With r2SCAN meta-GGA, we obtain for an excess fluorine atom in a-WN (in one cell, at the most stable site, with nearby atoms W 2.15, W 2.15, W 2.26, N 2.39, N 2.41, N 2.41 Å away) (remark: a learned potential made the glass) a vibration frequency of the softest of the three fluorine modes in a static host of 310 cm-1, a ν2 of F (fixed host, ν1 ≤ ν2 ≤ ν3) of 343 cm-1 and a ν_max of the three F modes (host fixed) of 450 cm-1.

Calculations on an excess fluorine atom in a-TaN (in one cell, at the highest saddle of the easiest endless path, with nearby atoms Ta 2.10, Ta 2.10, Ta 2.20, Ta 2.32 Å away) with r2SCAN meta-GGA (remark: a learned potential made the glass; no mode is imaginary here, as the unstable one also moves the host) yield a vibration frequency of the softest of the three fluorine modes in a static host of 241 cm-1, a ν2 of F (fixed host, ν1 ≤ ν2 ≤ ν3) of 361 cm-1 and a ν_max of the three F modes (host fixed) of 540 cm-1.